crystal	symmetry	theory	net moment [μB/atom]
rhombohedral Sc$_{7}$NBr$_{12}$	R-3	r2SCAN+rVV10	0.0